According to RPA@r2SCAN, Na2SrSiO4 (space group I-42m) has a formation energy of -2.7 eV per atom. At the PBEsol level, KAuICl (space group R3m, rhombohedral) shows a formation energy of -0.9 eV per atom. According to HSE06, ordered W₀.₅Mo₂.₅Nb (space group I4/mmm, tetragonal) has a formation energy of -0.1 eV per atom. According to LDA, LiZn₂AlO₄ (space group I4̄2m, tetragonal) has a formation energy of -2.3 eV per atom. According to r2SCAN+SOC, TaWMo2C4 (space group P3m1) has a formation energy of -0.2 eV per atom. According to HSE06, Ca₂PtPd (space group P4/mmm, tetragonal) has a formation energy of -0.8 eV per atom. According to HSE06, Li2CdF6 (space group Fm-3m) has a formation energy of -1.5 eV per atom. At the r2SCAN+D3(BJ)-ATM level, Zn4SiGeO8 (space group F-43m) shows a formation energy of -2.0 eV per atom. At the r2SCAN+D3(BJ) level, Rb₂NaAgTiSe₄ (space group C222, orthorhombic) shows a formation energy of -1.2 eV per atom. At the PBEsol+SOC level, Ba₂AuAs (space group Fm3̄m, cubic) (remark: doubtful: it includes the strain energy of another functional's geometry) shows a formation energy of -0.9 eV per atom. At the HSE06 level, Hf₂ZnN (space group R3̄m, rhombohedral) (remark: doubtful: it includes the strain energy of another functional's geometry) shows a formation energy of -1.0 eV per atom. According to TM, AgAlGeSe₂S₂ (space group C2, monoclinic) has a formation energy of -0.5 eV per atom. At the PET-OMAD-S (machine-learned potential) level, GaAl5Sb3As3 (space group P3m1) shows a formation energy of -0.2 eV per atom. According to rVV10, Al₄Ga₂N₃P₃ (space group Cm, monoclinic) has a formation energy of -0.6 eV per atom. At the MS0 level, SrCa3Sn2O8 (space group Pm) shows a formation energy of -2.6 eV per atom. At the LDA level, B₃GaAs₄ (space group P3m1, trigonal) shows a formation energy of 0.1 eV per atom.